Computed values

When a-Ti0.33Si0.67/Si (contact sample 3, dopant: P_Si, plane 4, site 1, NN: 4 Si) is calculated with HSE06 + spin-orbit coupling, the impurity segregation energy from the bulk is -0.62 eV and the shift in the Schottky barrier for electrons is -1.05 eV. We ran CCSD(T) at the basis limit on the insertion of SiH(NH2) into the H3Si–SH bond and found that its energy of the insertion transition state relative to the free reactants is 29.97 kJ/mol and its reaction energy E_rxn is -160.62 kJ/mol.